DFT results

Compound, Method, Remark, Result
amorphous In19.8Sn16.8O63.4, r2SCAN+rVV10, a learned potential made the glass, harmonic phonon specific heat at 100 K 0.161 J/(g K); harmonic phonon specific heat at 150 K 0.235 J/(g K); harmonic phonon specific heat at 200 K 0.292 J/(g K); harmonic phonon specific heat at 250 K 0.335 J/(g K); harmonic phonon specific heat at room temperature 0.365 J/(g K); harmonic phonon specific heat at 400 K 0.404 J/(g K)
NiTi glass, DFT-r2SCAN, a learned potential made the glass, harmonic phonon specific heat at 100 K 0.267 J/(g K); harmonic phonon specific heat at 150 K 0.354 J/(g K); harmonic phonon specific heat at 200 K 0.397 J/(g K); harmonic phonon specific heat at 250 K 0.421 J/(g K); harmonic phonon specific heat at room temperature 0.434 J/(g K); harmonic phonon specific heat at 400 K 0.448 J/(g K)
amorphous Zn36.4Hf9.1O54.5, r2SCAN+rVV10, a learned potential made the glass, harmonic phonon specific heat at 100 K 0.197 J/(g K); harmonic phonon specific heat at 150 K 0.276 J/(g K); harmonic phonon specific heat at 200 K 0.336 J/(g K); harmonic phonon specific heat at 250 K 0.379 J/(g K); harmonic phonon specific heat at room temperature 0.409 J/(g K); harmonic phonon specific heat at 400 K 0.447 J/(g K)
amorphous As2Te3, r2SCAN+rVV10, a learned potential made the glass, harmonic phonon specific heat at 500 K 0.231 J/(g K); harmonic phonon specific heat at 600 K 0.232 J/(g K)
amorphous Sn34Ga28Zn26Si12 oxide, r2SCAN+rVV10, a learned potential made the glass, harmonic phonon specific heat at 100 K 0.193 J/(g K); harmonic phonon specific heat at 150 K 0.284 J/(g K); harmonic phonon specific heat at 200 K 0.356 J/(g K); harmonic phonon specific heat at 250 K 0.411 J/(g K); harmonic phonon specific heat at room temperature 0.452 J/(g K); harmonic phonon specific heat at 400 K 0.507 J/(g K)
amorphous La22.4Al17.6O60, r2SCAN+rVV10, a learned potential made the glass, harmonic phonon specific heat at 100 K 0.187 J/(g K); harmonic phonon specific heat at 150 K 0.271 J/(g K); harmonic phonon specific heat at 200 K 0.335 J/(g K); harmonic phonon specific heat at 250 K 0.382 J/(g K); harmonic phonon specific heat at room temperature 0.417 J/(g K); harmonic phonon specific heat at 400 K 0.463 J/(g K)
amorphous Ge49Te28Se23, r2SCAN+rVV10, a learned potential made the glass, harmonic phonon specific heat at 100 K 0.208 J/(g K); harmonic phonon specific heat at 150 K 0.241 J/(g K); harmonic phonon specific heat at 200 K 0.256 J/(g K); harmonic phonon specific heat at 250 K 0.264 J/(g K); harmonic phonon specific heat at room temperature 0.268 J/(g K); harmonic phonon specific heat at 400 K 0.273 J/(g K)
amorphous Fe70P18Si7B5, DFT-r2SCAN, a learned potential made the glass, harmonic phonon specific heat at 500 K 0.505 J/(g K); harmonic phonon specific heat at 600 K 0.512 J/(g K)